vdW-DF-C09 run on K2S2O5 (P21/m), N substituting for O (site 1 of 3), 1 in 20 finished: net spin moment of the cell = 1 μB, largest spin moment on one atom = 0.339 μB
r²SCAN run on CdZnSSe (R3m), neutral Zn vacancy (site 2 of 4), 48-atom supercell (remark: doubtful: the moment doesn't fit the electron count, so bands are partly filled on this k-mesh) finished: net spin moment of the cell = 1.538 μB, largest spin moment on one atom = 0.320 μB
r2SCAN+rVV10 run on TiSn3S6Se2 (P3m1), neutral S vacancy (site 4 of 6), 36-atom supercell finished: net spin moment of the cell = 1.96 μB, largest spin moment on one atom = 0.529 μB
N12 run on Rb3KCu2P2 (Pm), neutral P vacancy (8-fold site), 32-atom supercell (remark: doubtful) finished: net spin moment of the cell = 0.217 μB, largest spin moment on one atom = 0.008 μB
HLE16 run on Na3NpO4 (Fmmm), N substituting for O (site 2 of 3), 1 in 16 (remark: doubtful) finished: net spin moment of the cell = 6.999 μB, largest spin moment on one atom = 2.826 μB
DFT-LDA run on 2H-tin disulfide, Li atom occupying a Sn lattice site, 16.7% Li doping (remark: doubtful: the moment doesn't fit the electron count, so bands are partly filled on this k-mesh) finished: net spin moment of the cell = 2.564 μB, largest spin moment on one atom = 0.220 μB
PBEsol+D3(BJ) run on SnGe3Si2N8 (C2/m), neutral Ge vacancy (6-fold site), 28-atom supercell (remark: doubtful: the moment doesn't fit the electron count, so bands are partly filled on this k-mesh) finished: net spin moment of the cell = 2.491 μB, largest spin moment on one atom = 0.313 μB
MS0 run on Ba2Ag5BiS6 (C2/m), As atom occupying a S lattice site (next to 3 Ag, 2 Ba and 1 Bi), 8.33% As doping (remark: doubtful) finished: net spin moment of the cell = 0.332 μB, largest spin moment on one atom = 0.077 μB
r2SCAN+D3(BJ) run on Sr2As (I4/mmm), neutral Sr vacancy (8-fold site), 30-atom supercell finished: net spin moment of the cell = 2 μB, largest spin moment on one atom = 0.082 μB
r²SCAN run on WMoS2Te2 (R3m), Cr atom occupying a Mo lattice site, substitution level 1/4 (remark: doubtful) finished: net spin moment of the cell = 0.222 μB, largest spin moment on one atom = 1.931 μB
r²SCAN run on Y2C3N6 (R-3c), Ba atom occupying an Y lattice site, substitution level 1/8 finished: net spin moment of the cell = 1 μB, largest spin moment on one atom = 0.060 μB
GGA-PBEsol run on LuCuO2 (R-3m), Zr atom occupying a Lu lattice site, substitution level 1/7 (remark: doubtful) finished: net spin moment of the cell = 0.336 μB, largest spin moment on one atom = 0.061 μB
rev-vdW-DF2 run on Mo2SSe2Te (P3m1), Bi atom occupying a Te lattice site, substitution level 1/4 (remark: doubtful: the moment doesn't fit the electron count, so bands are partly filled on this k-mesh) finished: net spin moment of the cell = 0.747 μB, largest spin moment on one atom = 0.109 μB
GGA-PBEsol run on LiCO2 (P2_1/c), N atom occupying a C lattice site, substitution level 1/8 finished: net spin moment of the cell = 1 μB, largest spin moment on one atom = 0.206 μB
r²SCAN run on niobium diarsenide (NbAs2) (C2/m), Mn atom occupying a Nb lattice site, substitution level 1/16 (remark: doubtful: the moment doesn't fit the electron count, so bands are partly filled on this k-mesh) finished: net spin moment of the cell = 2.481 μB, largest spin moment on one atom = 3.413 μB
DFT-LDA run on MoSCl3 (P-1), P atom occupying a S lattice site, substitution level 1/8 (remark: doubtful: the moment doesn't fit the electron count, so bands are partly filled on this k-mesh) finished: net spin moment of the cell = 6.009 μB, largest spin moment on one atom = 0.901 μB
HSEsol run on infinite-layer CaCuO2, Ir atom occupying a Cu lattice site, substitution level 1/8 finished: net spin moment of the cell = 2 μB, largest spin moment on one atom = 0.655 μB
BLYP+U run on copper(I) tetracyanoborate (CuBC4N4) (P-43m), Mo atom occupying a Cu lattice site, substitution level 1/4 finished: net spin moment of the cell = 0.997 μB, largest spin moment on one atom = 0.401 μB
r²SCAN run on CsH4AlO2F4 (C2/c), neutral F vacancy (site 1 of 2), 24-atom cell finished: net spin moment of the cell = 1 μB, largest spin moment on one atom = 0.045 μB
B3PW91 run on BaSrSi (F-43m), neutral Si vacancy, 24-atom supercell finished: net spin moment of the cell = 2 μB, largest spin moment on one atom = 0.021 μB
mBEEF run on LiRaFeF6 (P312), neutral Ra interstitial, 27-atom cell finished: net spin moment of the cell = 13 μB, largest spin moment on one atom = 3.923 μB
ωB97X run on B8 magnesium telluride, Ti atom occupying a Mg lattice site, substitution level 1/36 finished: net spin moment of the cell = 2 μB, largest spin moment on one atom = 1.595 μB
TM run on β-yttrium disilicate, Fe atom occupying a Si lattice site, substitution level 1/6 finished: net spin moment of the cell = 4 μB, largest spin moment on one atom = 3.061 μB
DFT-LDA run on Cd4MnS5 (I-4), I substituting for S (next to 3 Cd and 1 Mn), 1 in 15 (remark: doubtful: the moment doesn't fit the electron count, so bands are partly filled on this k-mesh) finished: net spin moment of the cell = 14.81 μB, largest spin moment on one atom = 4.601 μB